Calculated properties

Compound, System, Theory, Remark, Result
pristine Ru(0001), "Cl atom (bonded to 3 Ru of the surface) of reacted HfCp2Cl2 (split into C10H10ClHf (on Ru) and Cl (on Ru)), coverage 0.99 per nm²", r2SCAN ΔSCF on r2SCAN+rVV10 geometries, not checked against measurements; other products may be lower, "core-level Cl 2p3/2 binding-energy shift (relative to Cl bonded to Hf in gaseous HfCp2Cl2, after adding the adsorbate-free surface's work function) -0.17 eV; initial-state part of the Cl 2p3/2 shift (relative to Cl bonded to Hf in gaseous HfCp2Cl2, after adding the adsorbate-free surface's work function) 2.60 eV; final-state (screening) part of the Cl 2p3/2 shift (relative to Cl bonded to Hf in gaseous HfCp2Cl2, after adding the adsorbate-free surface's work function) -2.77 eV"
pristine α-Al2O3(0001), "Cl atom (in Cl2HSi; bonded to Si, and to Al of the surface; one of 2 alike) of reacted SiHCl3 (split into Cl2HSi (on Al and O) and Cl (on Al)), coverage 0.73 per nm²", r2SCAN ΔSCF on r2SCAN+rVV10 geometries, not checked against measurements; other products may be lower, "EB(Cl 2p3/2) − EB(Cl 2p3/2, Cl bonded to Si in SiHCl3 gas) -0.67 eV; initial-state component of the Cl 2p3/2 binding energy shift with respect to Cl bound to Si in gaseous SiHCl3 0.54 eV; final-state contribution to the Cl 2p3/2 core-level shift relative to Cl bonded to Si in gas-phase SiHCl3 -1.21 eV"
amorphous SiO2 with 4.1 OH per nm², "Cl atom (in ClHf; bonded to Hf) of the adsorbed product of the step O-H* + (O)2HfCl2* → (O)3HfCl* + HCl (earlier: HfCl4 binds at O-H and loses Cl as HCl, then the grafted group loses Cl as HCl to another O-H), coverage 0.69 per nm²", r2SCAN ΔSCF on r2SCAN+rVV10 geometries, "not checked against measurements; one small patch, and a learned potential made the glass; the surface is metastable, as it has a lower form; the product may have lower forms", "EB(Cl 2p3/2) − EB(Cl 2p3/2, Cl bonded to Hf in HfCl4 gas) -0.88 eV; initial-state component of the Cl 2p3/2 binding energy shift with respect to Cl bound to Hf in gaseous HfCl4 -0.43 eV; final-state contribution to the Cl 2p3/2 core-level shift relative to Cl bonded to Hf in gas-phase HfCl4 -0.45 eV"
"Mo(110), with half a layer of O in threefold hollows (2×1)", "Cl atom (bonded to Ta; Cl-Ta 2.30 Å) of intact adsorbed TaCl5, coverage 0.89 per nm²", RPBE ΔSCF on r2SCAN+rVV10 geometries, "not checked against measurements; at best metastable, as a reacted form is lower; a charge-transfer final state, so the main line may lie higher", "Cl 2p3/2 binding energy plus the adsorbate-free surface's work function, minus the 2p3/2 binding energy of Cl bonded to Ta in gaseous TaCl5 at 2.27 Å from its heavy neighbor -2.49 eV"
hydroxylated m-HfO2(-111) with terminal and bridging OH coverages of 2.3 and 2.3 nm⁻², "Cl atom (in Cl3Hf; bonded to Hf, and to Hf of the surface; one of 2 alike) of reacted HfCl4 (split into Cl3Hf (on Hf and O) and Cl (on Hf)), coverage 0.76 per nm²", r2SCAN ΔSCF on r2SCAN+rVV10 geometries, not checked against measurements; other products may be lower, "EB(Cl 2p3/2) − EB(Cl 2p3/2, Cl bonded to Hf in HfCl4 gas) -2.30 eV; initial-state component of the Cl 2p3/2 binding energy shift with respect to Cl bound to Hf in gaseous HfCl4 -1.04 eV; final-state contribution to the Cl 2p3/2 core-level shift relative to Cl bonded to Hf in gas-phase HfCl4 -1.26 eV"
"Si(100)-(2×1), with one F on each dimer atom", "Cl atom (bonded to Mo; one of 2 alike) of intact adsorbed MoO2Cl2, coverage 0.85 per nm²", PBEsol ΔSCF on r2SCAN+rVV10 geometries, "not checked against measurements; a bond of the surface opens; less sure, as electrons probably drifted into a level that the hole pulls down", "EB(Cl 2p3/2) − EB(Cl 2p3/2, Cl bonded to Mo in MoO2Cl2 gas) -1.80 eV"
amorphous InGaZnO4 with 6.9 OH per nm², "Cl atom (in ClMoO2; bonded to Mo) of reacted MoO2Cl2 (split into ClMoO2 (on O) and Cl (on Ga)), coverage 0.86 per nm²", r2SCAN ΔSCF on r2SCAN+rVV10 geometries, "not checked against measurements; one small patch, and a learned potential made the glass; the surface is metastable, as it has a lower form; other products may be lower", "EB(Cl 2p3/2) − EB(Cl 2p3/2, Cl bonded to Mo in MoO2Cl2 gas) -2.07 eV; initial-state component of the Cl 2p3/2 binding energy shift with respect to Cl bound to Mo in gaseous MoO2Cl2 -0.99 eV; final-state contribution to the Cl 2p3/2 core-level shift relative to Cl bonded to Mo in gas-phase MoO2Cl2 -1.08 eV"
pristine W(110), "Cl atom (in Cl2Mo; bonded to Mo, and to W of the surface; one of 2 alike) of reacted MoCl5 (split into Cl2Mo (on W) and 3 × Cl (on W)), coverage 0.88 per nm²", PBEsol ΔSCF on r2SCAN+rVV10 geometries, not checked against measurements; other products may be lower, "BE(Cl 2p3/2) + Φ(adsorbate-free surface) − BE(Cl 2p3/2, Cl bonded to H in HCl gas) -3.47 eV"
pristine Ir(111), "Cl atom (in AlCl2; bonded to Al) of the adsorbed product of the step AlCl3 → AlCl2* + Cl*, coverage 0.98 per nm²", RPBE ΔSCF on r2SCAN+rVV10 geometries, not checked against measurements; the product may have lower forms, "BE(Cl 2p3/2) + Φ(adsorbate-free surface) − BE(Cl 2p3/2, Cl bonded to Al in AlCl3 gas) -2.62 eV"